Relaxed structures from a DFT study of interstitial Li at the I3 (T2) stacking fault on (0001) in Si (P63/mmc)

They can include metastable forms, forms that only their symmetry keeps from distorting, and reference structures, such as a clean host or a free molecule. Many lattices were held, and may come from another functional. Learned potentials proposed many of the starting structures, and made any amorphous part.

A periodic cell with the fault and a point defect at one site (1 Li and 240 Si atoms, charge +1), relaxed in r2SCAN:
241
Lattice="11.487 -6.632 0 0 13.264 0 0 0 31.6319" pbc="T T T"
Si 5.747 -3.318 0.015
Si 9.573 -3.316 0.005
Si 0.007 -0.001 0.017
Si 3.831 -0.001 0.017
Si 7.662 -0.001 0.015
Si 1.919 3.312 0.017
Si 5.752 3.316 0.005
Si 9.578 3.314 0.015
Si 0.003 6.629 0.015
Si 3.834 6.629 0.015
Si 7.663 6.631 0.015
Si 1.919 9.941 0.005
Si 9.536 -3.295 2.37
Si 3.838 -0.006 2.389
Si 7.659 0.002 2.382
Si 1.917 3.321 2.389
Si 5.785 3.336 2.371
Si 9.58 3.315 2.382
Si 0.002 6.626 2.382
Si 3.834 6.626 2.382
Si 7.664 6.633 2.382
Si 11.485 6.627 2.389
Si 1.918 9.9 2.37
Si 5.742 9.947 2.382
Si 11.441 -4.394 3.171
Si 5.752 -1.11 3.193
Si 9.572 -1.097 3.192
Si 3.88 2.236 3.172
Si 7.672 2.208 3.192
Si 11.483 2.2 3.192
Si 1.918 5.53 3.193
Si 5.751 5.535 3.192
Si 9.572 5.522 3.193
Si 3.84 8.832 3.192
Si 7.65 8.839 3.192
Si 1.919 12.099 3.171
Li 1.905 1.096 4.381
Si 11.44 -4.394 5.581
Si 5.752 -1.11 5.558
Si 9.571 -1.097 5.559
Si 3.88 2.237 5.58
Si 7.672 2.208 5.559
Si 11.483 2.199 5.559
Si 1.918 5.53 5.558
Si 5.751 5.535 5.559
Si 9.572 5.522 5.558
Si 3.84 8.832 5.559
Si 7.65 8.839 5.559
Si 1.919 12.098 5.581
Si 9.535 -3.295 6.382
Si 3.838 -0.006 6.363
Si 7.659 0.002 6.369
Si 1.917 3.321 6.363
Si 5.785 3.336 6.381
Si 9.58 3.315 6.369
Si 0.001 6.626 6.369
Si 3.834 6.626 6.369
Si 7.664 6.634 6.369
Si 11.485 6.627 6.362
Si 1.918 9.9 6.382
Si 5.742 9.947 6.369
Si 5.746 -3.318 8.736
Si 9.572 -3.315 8.747
Si 0.006 0 8.734
Si 3.831 0 8.735
Si 7.662 0 8.736
Si 1.918 3.312 8.734
Si 5.751 3.317 8.746
Si 9.578 3.314 8.736
Si 0.003 6.63 8.736
Si 3.834 6.63 8.736
Si 7.662 6.632 8.736
Si 1.919 9.941 8.747
Si 1.919 -1.107 9.532
Si 5.748 -1.107 9.531
Si 9.576 -1.103 9.538
Si 0.004 2.21 9.532
Si 3.834 2.209 9.532
Si 7.666 2.209 9.538
Si 1.919 5.525 9.531
Si 5.749 5.529 9.538
Si 9.577 5.526 9.531
Si 0.002 8.839 9.538
Si 3.836 8.839 9.538
Si 7.659 8.84 9.538
Si 7.662 -4.423 11.907
Si 1.919 -1.107 11.904
Si 5.747 -1.106 11.903
Si 9.577 -1.106 11.907
Si 0.004 2.209 11.904
Si 3.834 2.209 11.904
Si 7.663 2.21 11.907
Si 1.919 5.524 11.903
Si 5.749 5.526 11.907
Si 9.578 5.526 11.903
Si 0.004 8.841 11.907
Si 3.834 8.841 11.907
Si 5.747 -3.316 12.698
Si 9.577 -3.317 12.697
Si 0.005 -0.001 12.697
Si 3.833 -0.001 12.696
Si 7.661 -0.001 12.698
Si 1.919 3.314 12.696
Si 5.748 3.315 12.697
Si 9.577 3.316 12.698
Si 0.005 6.63 12.698
Si 3.833 6.63 12.698
Si 7.663 6.631 12.698
Si 1.919 9.946 12.697
Si 5.749 -3.316 15.049
Si 9.578 -3.317 15.048
Si 0.005 -0.001 15.048
Si 3.834 -0.001 15.048
Si 7.663 -0.001 15.049
Si 1.92 3.315 15.048
Si 5.748 3.315 15.048
Si 9.578 3.316 15.048
Si 0.006 6.631 15.049
Si 3.834 6.631 15.049
Si 7.664 6.631 15.049
Si 1.92 9.948 15.048
Si 9.578 -5.528 15.84
Si 3.834 -2.211 15.84
Si 7.663 -2.212 15.84
Si 1.92 1.105 15.84
Si 5.748 1.104 15.84
Si 9.578 1.105 15.839
Si 0.005 4.42 15.84
Si 3.834 4.42 15.84
Si 7.663 4.42 15.84
Si 1.92 7.737 15.84
Si 5.749 7.736 15.839
Si 0.005 11.053 15.84
Si 9.578 -5.528 18.212
Si 3.835 -2.211 18.212
Si 7.664 -2.212 18.212
Si 1.92 1.104 18.212
Si 5.749 1.104 18.212
Si 9.578 1.104 18.211
Si 0.006 4.42 18.212
Si 3.834 4.42 18.212
Si 7.663 4.42 18.212
Si 1.92 7.737 18.212
Si 5.749 7.736 18.211
Si 0.006 11.053 18.212
Si 5.749 -3.317 19.004
Si 9.578 -3.317 19.004
Si 0.006 -0.001 19.004
Si 3.835 -0.001 19.004
Si 7.664 -0.001 19.004
Si 1.92 3.315 19.004
Si 5.749 3.315 19.004
Si 9.578 3.315 19.004
Si 0.006 6.631 19.003
Si 3.835 6.631 19.004
Si 7.664 6.631 19.004
Si 1.92 9.947 19.004
Si 5.749 -3.317 21.354
Si 9.578 -3.317 21.355
Si 0.005 -0.001 21.354
Si 3.834 -0.001 21.355
Si 7.663 -0.001 21.354
Si 1.92 3.315 21.355
Si 5.749 3.315 21.355
Si 9.578 3.315 21.354
Si 0.005 6.631 21.354
Si 3.834 6.631 21.354
Si 7.663 6.631 21.354
Si 1.92 9.947 21.355
Si 7.663 -4.422 22.147
Si 1.92 -1.106 22.147
Si 5.749 -1.106 22.146
Si 9.578 -1.107 22.147
Si 0.006 2.209 22.147
Si 3.834 2.209 22.147
Si 7.663 2.21 22.147
Si 1.92 5.525 22.146
Si 5.749 5.525 22.147
Si 9.578 5.525 22.146
Si 0.005 8.841 22.147
Si 3.834 8.841 22.147
Si 7.664 -4.423 24.517
Si 1.92 -1.106 24.517
Si 5.749 -1.106 24.517
Si 9.578 -1.107 24.517
Si 0.006 2.209 24.517
Si 3.834 2.209 24.517
Si 7.663 2.209 24.517
Si 1.92 5.525 24.517
Si 5.749 5.525 24.517
Si 9.578 5.525 24.517
Si 0.006 8.841 24.517
Si 3.835 8.841 24.517
Si 5.749 -3.317 25.313
Si 9.578 -3.318 25.314
Si 0.005 -0.001 25.314
Si 3.834 -0.002 25.314
Si 7.663 -0.002 25.313
Si 1.92 3.314 25.314
Si 5.748 3.314 25.314
Si 9.578 3.315 25.313
Si 0.006 6.63 25.313
Si 3.834 6.63 25.313
Si 7.664 6.63 25.313
Si 1.92 9.947 25.314
Si 5.748 -3.317 27.681
Si 9.577 -3.318 27.682
Si 0.005 -0.002 27.683
Si 3.834 -0.002 27.683
Si 7.662 -0.002 27.681
Si 1.919 3.314 27.683
Si 5.748 3.314 27.682
Si 9.578 3.315 27.681
Si 0.005 6.629 27.681
Si 3.833 6.629 27.681
Si 7.664 6.63 27.681
Si 1.919 9.946 27.682
Si 7.662 -4.423 28.477
Si 1.92 -1.107 28.48
Si 5.748 -1.106 28.481
Si 9.577 -1.106 28.477
Si 0.005 2.209 28.481
Si 3.834 2.209 28.481
Si 7.664 2.209 28.477
Si 1.919 5.524 28.482
Si 5.749 5.526 28.477
Si 9.579 5.526 28.482
Si 0.005 8.84 28.477
Si 3.834 8.84 28.477
Si 9.576 -1.104 30.845
Si 7.666 2.208 30.845
Si 5.749 5.528 30.845
Si 0.002 8.839 30.845
Si 3.836 8.838 30.845
Si 7.659 8.84 30.845
Si 1.919 -1.108 30.85
Si 5.748 -1.107 30.851
Si 0.004 2.209 30.85
Si 3.834 2.209 30.851
Si 1.919 5.525 30.851
Si 9.577 5.525 30.852

A periodic cell with the fault and a point defect at one site (1 Li and 240 Si atoms, charge +1), relaxed in r2SCAN:
241
Lattice="11.487 -6.632 0 0 13.264 0 0 0 31.6319" pbc="T T T"
Si 11.485 -6.63 0.021
Si 5.742 -3.314 0.021
Si 9.571 -3.313 0.021
Si 3.828 0.002 0.021
Si 7.657 0.002 0.021
Si 11.485 0.003 0.021
Si 1.913 3.319 0.021
Si 5.743 3.319 0.021
Si 9.572 3.319 0.021
Si 3.828 6.635 0.021
Si 7.657 6.635 0.021
Si 1.913 9.95 0.021
Si 11.486 -6.63 2.389
Si 5.742 -3.314 2.389
Si 9.571 -3.314 2.389
Si 3.828 0.002 2.389
Si 7.657 0.002 2.389
Si 11.486 0.002 2.39
Si 1.913 3.318 2.389
Si 5.742 3.318 2.389
Si 9.571 3.318 2.389
Si 3.828 6.634 2.389
Si 7.657 6.634 2.389
Si 1.913 9.95 2.389
Si 7.657 -4.419 3.186
Si 1.913 -1.103 3.186
Si 5.742 -1.103 3.186
Si 9.572 -1.103 3.186
Si -0.001 2.213 3.186
Si 3.828 2.213 3.186
Si 7.657 2.213 3.186
Si 1.914 5.529 3.186
Si 5.743 5.529 3.186
Si 9.571 5.529 3.186
Si -0.001 8.845 3.186
Si 3.828 8.845 3.186
Si 7.658 -4.42 5.555
Si 1.914 -1.104 5.554
Si 5.743 -1.103 5.554
Si 9.572 -1.104 5.554
Si 0 2.212 5.554
Si 3.828 2.212 5.555
Si 7.657 2.212 5.554
Si 1.914 5.528 5.554
Si 5.743 5.528 5.554
Si 9.572 5.528 5.554
Si -0.001 8.844 5.555
Si 3.828 8.844 5.554
Si 5.743 -3.315 6.351
Si 9.572 -3.315 6.351
Si -0.001 0.001 6.351
Si 3.828 0.001 6.352
Si 7.657 0.001 6.351
Si 1.914 3.317 6.352
Si 5.743 3.317 6.351
Si 9.572 3.317 6.351
Si 0 6.633 6.351
Si 3.828 6.633 6.351
Si 7.657 6.633 6.351
Si 1.914 9.95 6.351
Si 5.743 -3.316 8.719
Si 9.573 -3.316 8.719
Si 0 0 8.719
Si 3.829 0 8.72
Si 7.658 0 8.719
Si 1.915 3.316 8.72
Si 5.743 3.316 8.72
Si 9.572 3.316 8.719
Si 0 6.631 8.719
Si 3.829 6.632 8.719
Si 7.658 6.632 8.719
Si 1.915 9.948 8.719
Si 7.658 -4.421 9.513
Si 1.915 -1.105 9.516
Si 5.744 -1.105 9.516
Si 9.572 -1.105 9.515
Si 0 2.211 9.516
Si 3.829 2.211 9.517
Si 7.658 2.211 9.516
Si 1.915 5.527 9.516
Si 5.744 5.527 9.516
Si 9.573 5.527 9.516
Si 0 8.843 9.513
Si 3.829 8.842 9.516
Si 7.659 -4.423 11.882
Si 1.916 -1.107 11.886
Si 5.745 -1.107 11.886
Si 9.573 -1.106 11.885
Si 0.001 2.21 11.886
Si 3.83 2.209 11.887
Si 7.66 2.21 11.886
Si 1.916 5.526 11.886
Si 5.745 5.526 11.886
Si 9.575 5.526 11.885
Si 0.001 8.841 11.881
Si 3.83 8.84 11.885
Si 9.572 -3.317 12.676
Si 0.002 -0.001 12.679
Si 3.83 -0.002 12.678
Si 7.658 -0.001 12.679
Si 1.915 3.315 12.678
Si 5.745 3.315 12.678
Si 9.575 3.315 12.676
Si 0 6.632 12.675
Si 3.83 6.63 12.68
Si 7.66 6.632 12.676
Si 1.915 9.945 12.675
Si 5.745 9.946 12.675
Si 9.569 -3.319 15.025
Si 3.83 -0.003 15.03
Si 7.661 -0.002 15.031
Si 1.915 3.315 15.03
Si 5.746 3.315 15.03
Si 9.579 3.313 15.025
Si 0.001 6.636 15.025
Si 3.831 6.632 15.031
Si 7.661 6.635 15.025
Si 1.913 9.943 15.025
Si 5.749 9.943 15.025
Si 0 13.261 15.03
Si 9.575 -5.527 15.824
Si 7.658 -2.212 15.824
Si 11.483 -2.209 15.808
Si 1.916 1.104 15.82
Si 5.744 1.104 15.82
Si 9.574 1.105 15.824
Si 3.83 4.419 15.82
Si 7.665 4.423 15.809
Si 1.916 7.734 15.824
Si 5.746 7.735 15.824
Si 3.831 11.045 15.808
Si 0.003 11.051 15.824
Si 9.577 -5.524 18.195
Si 7.655 -2.211 18.195
Si 11.435 -2.182 18.176
Si 1.903 1.096 18.192
Si 5.757 1.096 18.192
Si 9.571 1.108 18.195
Si 3.83 4.434 18.192
Si 7.713 4.449 18.176
Si 1.914 7.73 18.195
Si 5.748 7.73 18.195
Si 3.832 10.989 18.176
Si 0.008 11.051 18.195
Si 9.56 -3.32 19.003
Si 3.83 -0.083 18.971
Si 7.666 -0.005 19.004
Si 11.484 0.012 19.003
Si 9.589 3.311 19.003
Si 1.847 3.354 18.972
Si 5.813 3.354 18.971
Si 3.832 6.638 19.005
Si 7.665 6.643 19.003
Si 11.482 6.626 19.004
Si 1.908 9.935 19.003
Si 5.756 9.935 19.003
Li 3.832 2.202 19.787
Si 9.571 -3.315 21.353
Si 3.83 -0.019 21.362
Si 7.663 -0.003 21.352
Si 11.485 0 21.353
Si 1.901 3.323 21.362
Si 5.759 3.323 21.362
Si 9.576 3.317 21.353
Si 3.83 6.636 21.353
Si 7.662 6.632 21.353
Si 11.484 6.629 21.353
Si 1.916 9.944 21.353
Si 5.744 9.944 21.353
Si 7.659 -4.422 22.152
Si 11.48 -4.428 22.152
Si 5.755 -1.11 22.152
Si 9.575 -1.107 22.153
Si 3.83 2.21 22.226
Si 7.667 2.204 22.152
Si 1.917 5.536 22.152
Si 5.743 5.536 22.152
Si 9.572 5.525 22.153
Si 0.001 8.842 22.152
Si 3.831 8.844 22.153
Si 1.906 12.154 22.152
Si 7.659 -4.421 24.521
Si 11.485 -4.422 24.522
Si 5.747 -1.106 24.522
Si 9.574 -1.105 24.522
Si 7.662 2.21 24.522
Si 1.915 5.531 24.522
Si 5.744 5.531 24.522
Si 9.573 5.527 24.522
Si 0.001 8.843 24.522
Si 3.83 8.844 24.522
Si 1.912 12.158 24.523
Si 3.83 2.211 24.581
Si 5.744 -3.317 25.321
Si 9.571 -3.315 25.321
Si -0.001 0 25.322
Si 3.829 -0.014 25.329
Si 7.66 0 25.322
Si 1.902 3.324 25.329
Si 5.756 3.324 25.329
Si 9.574 3.317 25.321
Si -0.001 6.634 25.321
Si 3.829 6.634 25.322
Si 7.66 6.634 25.321
Si 1.914 9.947 25.321
Si 5.743 -3.314 27.689
Si 9.572 -3.314 27.689
Si -0.001 0.002 27.69
Si 3.829 -0.001 27.696
Si 7.658 0.002 27.69
Si 1.912 3.32 27.696
Si 5.746 3.32 27.696
Si 9.573 3.318 27.689
Si -0.001 6.635 27.689
Si 3.829 6.634 27.69
Si 7.658 6.634 27.689
Si 1.914 9.95 27.689
Si 7.658 -4.419 28.487
Si 11.485 -4.42 28.489
Si 1.913 -1.104 28.489
Si 5.745 -1.104 28.489
Si 9.572 -1.103 28.487
Si 3.829 2.213 28.488
Si 7.66 2.212 28.489
Si 1.914 5.531 28.489
Si 5.744 5.532 28.489
Si 9.572 5.529 28.487
Si 0 8.845 28.487
Si 3.829 8.845 28.487
Si 7.657 -4.419 30.855
Si 11.485 -4.419 30.857
Si 1.913 -1.103 30.857
Si 5.743 -1.103 30.857
Si 9.572 -1.103 30.855
Si 3.828 2.213 30.857
Si 7.658 2.213 30.857
Si 1.913 5.53 30.857
Si 5.743 5.53 30.857
Si 9.571 5.529 30.856
Si -0.001 8.845 30.856
Si 3.828 8.846 30.855

A periodic cell with the fault and a point defect at one site (1 Li and 240 Si atoms, charge +1), relaxed in r2SCAN:
241
Lattice="11.487 -6.632 0 0 13.264 0 0 0 31.6319" pbc="T T T"
Si 11.486 -6.632 0.031
Si 5.742 -3.315 0.031
Si 9.572 -3.316 0.032
Si 3.828 0.001 0.031
Si 7.657 0 0.031
Si 1.913 3.316 0.031
Si 5.742 3.316 0.032
Si 9.571 3.317 0.032
Si -0.001 6.632 0.031
Si 3.828 6.632 0.031
Si 7.657 6.632 0.031
Si 1.913 9.949 0.032
Si 11.486 -6.632 2.399
Si 5.742 -3.316 2.399
Si 9.571 -3.316 2.4
Si 3.827 0 2.399
Si 7.656 0 2.399
Si 11.486 0 2.4
Si 1.913 3.316 2.399
Si 5.742 3.316 2.4
Si 9.571 3.316 2.4
Si 3.827 6.632 2.4
Si 7.657 6.632 2.4
Si 1.913 9.949 2.4
Si 7.657 -4.421 3.196
Si 11.486 -4.421 3.197
Si 1.913 -1.105 3.196
Si 5.742 -1.105 3.196
Si 9.571 -1.105 3.196
Si 3.828 2.211 3.196
Si 7.657 2.211 3.196
Si 11.486 2.211 3.196
Si 1.913 5.527 3.197
Si 5.742 5.527 3.196
Si 9.571 5.527 3.196
Si 3.828 8.843 3.196
Si 7.657 -4.421 5.565
Si 1.914 -1.105 5.565
Si 5.743 -1.105 5.565
Si 9.572 -1.105 5.564
Si -0.001 2.211 5.565
Si 3.828 2.211 5.565
Si 7.657 2.211 5.565
Si 1.914 5.527 5.565
Si 5.743 5.527 5.565
Si 9.572 5.527 5.565
Si -0.001 8.843 5.565
Si 3.828 8.843 5.564
Si 5.743 -3.316 6.361
Si 9.571 -3.316 6.362
Si -0.001 0 6.362
Si 3.828 0 6.362
Si 7.657 0 6.361
Si 11.486 0 6.361
Si 1.913 3.316 6.362
Si 5.743 3.316 6.361
Si 9.572 3.316 6.361
Si 3.828 6.632 6.361
Si 7.657 6.632 6.361
Si 1.914 9.948 6.362
Si 5.743 -3.316 8.729
Si 9.571 -3.315 8.73
Si -0.001 0 8.73
Si 3.828 0 8.73
Si 7.658 0.001 8.729
Si 1.914 3.317 8.73
Si 5.743 3.317 8.73
Si 9.572 3.316 8.729
Si -0.001 6.633 8.729
Si 3.829 6.633 8.729
Si 7.657 6.633 8.729
Si 1.914 9.948 8.73
Si 7.658 -4.421 9.527
Si 1.914 -1.105 9.525
Si 5.744 -1.105 9.525
Si 9.572 -1.105 9.527
Si -0.001 2.211 9.526
Si 3.829 2.211 9.525
Si 7.658 2.211 9.527
Si 1.914 5.528 9.525
Si 5.743 5.527 9.527
Si 9.572 5.527 9.525
Si 0 8.843 9.527
Si 3.829 8.843 9.527
Si 7.658 -4.421 11.897
Si 11.486 -4.42 11.896
Si 1.915 -1.106 11.895
Si 5.746 -1.107 11.894
Si 9.572 -1.105 11.897
Si 3.83 2.212 11.895
Si 7.658 2.211 11.897
Si 1.915 5.53 11.894
Si 5.744 5.528 11.897
Si 9.57 5.525 11.894
Si 0 8.843 11.897
Si 3.829 8.843 11.897
Si 5.743 -3.316 12.69
Si 9.572 -3.315 12.689
Si 3.831 -0.001 12.682
Si 7.658 0 12.69
Si 1.914 3.319 12.682
Si 5.744 3.317 12.689
Si 9.572 3.316 12.69
Si 0 6.632 12.69
Si 3.829 6.632 12.69
Si 7.658 6.632 12.69
Si 11.485 6.631 12.682
Si 1.914 9.947 12.689
Si 5.746 -3.317 15.04
Si 9.572 -3.315 15.04
Si 3.843 -0.007 15.032
Si 7.66 0 15.04
Si 1.915 3.332 15.032
Si 5.746 3.317 15.04
Si 9.572 3.315 15.041
Si 0.001 6.634 15.04
Si 3.83 6.634 15.04
Si 7.657 6.632 15.041
Si 11.474 6.625 15.032
Si 1.915 9.947 15.04
Si 9.57 -5.525 15.834
Si 7.658 -2.21 15.834
Si 11.484 -2.209 15.834
Si 1.915 1.106 15.772
Si 5.747 1.107 15.834
Si 9.573 1.106 15.835
Si 3.833 4.424 15.834
Si 7.659 4.422 15.835
Si 1.915 7.737 15.834
Si 5.744 7.738 15.835
Si 0 11.05 15.834
Si 3.83 11.05 15.834
Si 1.916 1.105 18.129
Si 9.566 -5.521 18.207
Si 7.657 -2.21 18.205
Si 11.478 -2.207 18.206
Si 5.753 1.111 18.206
Si 9.574 1.105 18.206
Si 3.839 4.425 18.206
Si 7.661 4.422 18.206
Si 1.916 7.735 18.205
Si 5.745 7.737 18.206
Si 0.002 11.043 18.207
Si 3.829 11.043 18.206
Si 5.748 -3.317 19.005
Si 9.57 -3.314 19.006
Si 3.845 -0.009 18.995
Si 7.662 -0.002 19.005
Si 1.916 3.333 18.995
Si 5.748 3.318 19.005
Si 9.571 3.315 19.005
Si 0.002 6.635 19.005
Si 3.83 6.635 19.005
Si 7.657 6.63 19.005
Si 11.475 6.624 18.996
Si 1.916 9.943 19.005
Li 1.92 1.107 20.566
Si 9.567 -3.313 21.354
Si 3.899 -0.041 21.386
Si 7.674 0.002 21.354
Si 11.479 0.011 21.354
Si 5.751 3.319 21.354
Si 9.568 3.302 21.355
Si 1.915 3.395 21.386
Si 3.84 6.643 21.354
Si 7.645 6.634 21.355
Si 11.421 6.592 21.386
Si 1.915 9.939 21.353
Si 5.75 9.933 21.354
Si 11.476 -4.415 22.166
Si 5.799 -1.137 22.182
Si 9.58 -1.107 22.163
Si 3.842 2.216 22.166
Si 7.656 2.205 22.163
Si 11.486 2.215 22.164
Si 5.739 5.525 22.163
Si 9.522 5.496 22.182
Si 1.916 5.588 22.181
Si 3.833 8.847 22.163
Si 7.662 8.837 22.163
Si 1.916 12.143 22.167
Si 7.659 -4.423 24.533
Si 1.915 -1.105 24.537
Si 5.75 -1.109 24.547
Si 9.575 -1.106 24.532
Si 0.001 2.21 24.537
Si 3.829 2.21 24.537
Si 7.658 2.209 24.532
Si 1.916 5.533 24.547
Si 5.743 5.526 24.532
Si 9.568 5.523 24.547
Si 0 8.843 24.533
Si 3.831 8.843 24.532
Si 9.572 -3.316 25.331
Si 3.831 -0.001 25.331
Si 7.663 0.001 25.336
Si 11.484 0.002 25.336
Si 1.915 3.317 25.331
Si 5.745 3.316 25.33
Si 9.572 3.311 25.336
Si 3.833 6.635 25.336
Si 7.654 6.633 25.336
Si 1.915 9.945 25.331
Si 5.745 9.943 25.336
Si 0 13.263 25.331
Si 5.744 -3.317 27.703
Si 9.573 -3.316 27.7
Si -0.001 0 27.7
Si 3.829 0 27.7
Si 7.659 0 27.703
Si 1.914 3.317 27.7
Si 5.743 3.316 27.699
Si 9.572 3.315 27.703
Si -0.001 6.633 27.703
Si 3.83 6.633 27.703
Si 7.656 6.632 27.703
Si 1.914 9.948 27.7
Si 7.659 -4.421 28.499
Si 1.914 -1.105 28.497
Si 5.744 -1.105 28.497
Si 9.573 -1.106 28.499
Si 0 2.211 28.497
Si 3.829 2.211 28.497
Si 7.657 2.211 28.499
Si 1.915 5.528 28.498
Si 5.743 5.526 28.499
Si 9.572 5.527 28.498
Si 0 8.844 28.499
Si 3.829 8.844 28.499
Si 7.657 -4.421 30.867
Si 1.914 -1.105 30.866
Si 5.742 -1.105 30.866
Si 9.572 -1.105 30.867
Si -0.001 2.211 30.866
Si 3.828 2.211 30.866
Si 7.657 2.211 30.867
Si 1.914 5.527 30.866
Si 5.742 5.527 30.867
Si 9.571 5.527 30.866
Si -0.001 8.843 30.867
Si 3.828 8.843 30.867
